{"formula": "Se6 Te1 Zn7", "sg": "R3m", "xc": "LDA", "remark": "doubtful: it includes the strain energy of another functional's geometry", "formation energy [eV per atom]": -0.63}
{"formula": "Hf3TiCN3", "sg": "Amm2", "xc": "LDA", "remark": "doubtful: it includes the strain energy of another functional's geometry", "formation energy [eV per atom]": -1.90}
{"formula": "titanium platinum germanide (TiPtGe)", "sg": "P-6m2", "xc": "RPA@r²SCAN", "formation energy [eV per atom]": -0.78}
{"formula": "ordered W0.75Mo0.25C", "sg": "Cmm2", "xc": "revTPSS", "formation energy [eV per atom]": -0.27}
{"formula": "Cd2GeSiAs4", "sg": "I-4", "xc": "HSE06", "formation energy [eV per atom]": -0.18}
{"formula": "yttrium scandium vanadium oxide (YScV2O8)", "sg": "I-4", "xc": "PBEsol", "formation energy [eV per atom]": -3.02}
{"formula": "gallium aluminum phosphide (GaAl2P3)", "sg": "C222", "xc": "LDA", "formation energy [eV per atom]": -0.57}
{"formula": "copper hafnium nitride (CuHf3N4)", "sg": "Pm-3m", "xc": "OFR2", "formation energy [eV per atom]": -1.52}
{"formula": "PtNiAl2 intermetallic", "sg": "Fm-3m", "xc": "HSE06", "formation energy [eV per atom]": -0.96}
{"formula": "LaTaNbCu2 intermetallic", "sg": "I-4m2", "xc": "optB88-vdW", "formation energy [eV per atom]": 0.16}
{"formula": "C2 Si1 Sn1 Ti4", "sg": "P-6m2", "xc": "WC", "remark": "doubtful: it includes the strain energy of another functional's geometry", "formation energy [eV per atom]": -0.83}
{"formula": "WPt3S8", "sg": "P-3m1", "xc": "LDA", "remark": "doubtful: it relaxed to a cell whose proportions differ from the given one's by over 8%", "formation energy [eV per atom]": -0.54}
{"formula": "chalcopyrite MgSiP2", "sg": "I-42d", "xc": "LDA", "formation energy [eV per atom]": -0.43}
{"formula": "Ca1 N2 O8 Sn1", "sg": "C2/m", "xc": "HSE06", "formation energy [eV per atom]": -0.77}
{"formula": "Pt3Ag intermetallic", "sg": "Cmmm", "xc": "r²SCAN", "formation energy [eV per atom]": -0.03}
{"formula": "Ti3Pt2Au", "sg": "P4/mmm", "xc": "PBEsol", "formation energy [eV per atom]": -0.69}
{"formula": "Na5 P1 S1", "sg": "P4/mmm", "xc": "PBEsol", "formation energy [eV per atom]": -0.61}
{"formula": "C1 Ge1 Ta1 Zr1", "sg": "P-6m2", "xc": "rev-vdW-DF2", "formation energy [eV per atom]": -0.72}
{"formula": "C2 O6 Rb1 Sc1", "sg": "R-3", "xc": "r²SCAN+D3(BJ)", "formation energy [eV per atom]": -2.31}
{"formula": "Sc2CoIn", "sg": "P4/mmm", "xc": "HSE06", "formation energy [eV per atom]": -0.59}
{"formula": "lead tin telluride (PbSn5Te6)", "sg": "C2/m", "xc": "MS-B86bl", "remark": "doubtful: it includes the strain energy of another functional's geometry", "formation energy [eV per atom]": -0.28}
{"formula": "Al2LaPtGa intermetallic", "sg": "I4mm", "xc": "mBEEF", "remark": "doubtful: it includes the strain energy of another functional's geometry", "formation energy [eV per atom]": -1.02}
{"formula": "Sc3IrIn2Al3 intermetallic", "sg": "P-62m", "xc": "LDA+SOC", "remark": "doubtful: it includes the strain energy of another functional's geometry", "formation energy [eV per atom]": -0.67}
{"formula": "CsNaMgO2", "sg": "C2/c", "xc": "r²SCAN", "formation energy [eV per atom]": -1.91}